Computed values

| compound | case | theory | O 2p character of the excess-electron orbital in the fragmented anion [%] | S 3p character of the excess-electron orbital in the fragmented anion [%] | S 3s character of the excess-electron orbital in the fragmented anion [%] | portion of the attached electron's MO in the fragmented anion not spanned by the occupied free-atom shells [%] | spatial extent (rms radius) of the excess-electron orbital in the fragmented anion [Å] |
|---|---|---|---|---|---|---|---|
| gaseous FSO3H | name: fluorosulfonic acid | ωB97M-V//ωB97X-D3(BJ) | 55 | 19 | 16 | 10 | 1.6 |